Simulation summary

r2SCAN+rVV10 predicts that Cs₂AuCl in #63 has a mean Bader charge (Cs) of 0.80 e, a mean Bader charge (Au) of -0.74 e and a mean Bader charge (Cl) of -0.85 e.

r2SCAN predicts that Sc₃Co₂Ru in #123 has a log moment slope with log volume of 1.97 and a hydrostatic bulk modulus of 112 GPa.

r2SCAN gives Sc3Ni8Sn in P3m1 a states at Fermi level with spin-orbit coupling of 0.66 per eV per atom.

r2SCAN gives GaRuSbO6 in P42nm a hole mass (in the ab plane) of 7.6 m_e and a hole mass (along c) of 0.94 m_e.

r2SCAN+rVV10 shifted to the HSE06 gap gives CsPrTiSe₄ in #11 a refractive index at 589 nm (nearly perpendicular to the ab plane) of 2.53, a refractive index at 589 nm (along b) of 2.69 and a refractive index at 589 nm (at 3° from a) of 2.73.

r2SCAN+rVV10 predicts that Sr₂SnS₄ in #40 has an electron effective mass of 0.57 electron masses.

r2SCAN predicts that Zr₃Ir₄Ge₂Si₂ in #71 has a mean Bader basin volume (Zr) of 13.6 Å³, a mean Bader basin volume (Ir) of 20.1 Å³, a mean Bader basin volume (Ge) of 18.3 Å³ and a mean Bader basin volume (Si) of 10.2 Å³.

r2SCAN predicts that V₃Au in #65 has a unscreened plasma energy of free electrons of 2.82 eV, a lowest plasmon of 11.11 eV, a plasmonic quality −ε1/ε2 at 633 nm of 0.10, a sunlight absorbed by an opaque piece of 38 %, a daylight through a 10 nm film of 18 % and a mean interband ε2 from 800 to 2500 nm of 57.

r2SCAN predicts that Au₅ZnAl₂ in #15 has a volume of 17.6 Å³ per atom.

r2SCAN+U predicts that Ba₄CaMo₃O₁₂ in #71 has an elastic constant (C44) of 76.7 GPa, an elastic constant (C55) of 80.8 GPa and an elastic constant (C66) of 72.0 GPa.

r2SCAN predicts that Lu₆Zn₂₃ in #225 has an electrons per atom (filled shells, Lu 5d) of 2.9, a band centre from the Fermi level (filled shells, Lu 5d) of -2.26 eV, an electrons per atom (filled shells, Lu 4f) of 14, a band centre from the Fermi level (filled shells, Lu 4f) of -5.14 eV, an electrons per atom (filled shells, Zn 3d) of 10 and a band centre from the Fermi level (filled shells, Zn 3d) of -7.76 eV.

r2SCAN predicts that TiNb₂C₃ in #12 has a colour CIELAB (L*) of 66, a colour CIELAB (a*) of 4, a colour CIELAB (b*) of -2 and a colour CIELAB (C*) of 5.

r2SCAN gives Mo₂ZnC in #160 an elastic constant (C11) of 334 GPa, an elastic constant (C12) of 84.9 GPa, an elastic constant (C13) of 156 GPa, an elastic constant (C33) of 294 GPa, an elastic constant (C44) of 125 GPa and an elastic constant (C14) of -11.4 GPa.

r2SCAN+U gives W₂(PO₄)₃ in #148 a field gradient Vzz (P) of 2.10 ×10²¹ V/m² and a field gradient's asymmetry (P) of 0.52.

HSE06 gives Y₄NiSe₃ in #65 a calculated band gap of 0.00 eV.

r2SCAN+U shifted to the HSE06 gap gives In2CrF8 in C2/m a refractive index at 589 nm (at 36° from a) of 1.54, a refractive index at 589 nm (at 49° from c) of 1.59 and a refractive index at 589 nm (along b) of 1.63.

r2SCAN gives YNiGa₃Ge in #107 an electrons per atom (filled shells, Y 4d) of 2.3, a band centre from the Fermi level (filled shells, Y 4d) of -3.16 eV, an electrons per atom (filled shells, Ni 3d) of 8.9, a band centre from the Fermi level (filled shells, Ni 3d) of -2.62 eV, an electrons per atom (filled shells, Ga 4s) of 1.1 and a band centre from the Fermi level (filled shells, Ga 4s) of -6.81 eV.

r2SCAN gives Y₂Ni₂Zn₃ in #12 a field gradient Vzz (Y) of -3.51 ×10²¹ V/m², a field gradient's asymmetry (Y) of 0.71, a field gradient Vzz (Ni) of 4.83 ×10²¹ V/m², a field gradient's asymmetry (Ni) of 0.44, a quadrupole coupling size (Ni) of 18.9 MHz and a highest NQR line (Ni) of 9.77 MHz.

HSE06 predicts that cerium scandate in #62 has a calculated least direct gap of 3.63 eV. In experiments on CeScO3 (Pnma), the band gap is 2.91 eV.

r2SCAN predicts that Sc₃Co₇B₂ in #166 has a mean Bader charge (Sc) of 1.53 e, a mean Bader charge (Co) of -0.51 e and a mean Bader charge (B) of -0.51 e.

r2SCAN+rVV10 gives K₂MgPuSe₄ in #10 a formation energy of -1.56 eV per atom.

r2SCAN predicts that Mn2Co4Sn2C in I4/mmm has an electrons per atom (filled shells, Sn 5p) of 3.0, a band centre from the Fermi level (filled shells, Sn 5p) of -4.11 eV, an electrons per atom (filled shells, C 2p) of 3.5 and a band centre from the Fermi level (filled shells, C 2p) of -4.92 eV.

r2SCAN+U predicts that dysprosium chromite in #62 has a bulk over shear modulus of 1.97, a longitudinal sound speed of 6.65 km/s, a transverse sound speed of 3.66 km/s, a mean sound speed of 4.08 km/s, a Debye temperature of 547 K and a minimum lattice thermal conductivity of 1.6 W/(m K).

r2SCAN predicts that Cs₃CuF₆ in #12 has a field gradient Vzz (Cu) of 0.036 ×10²¹ V/m², a field gradient's asymmetry (Cu) of 0.65, a quadrupole coupling size (Cu) of 0.191 MHz and a highest NQR line (Cu) of 0.102 MHz.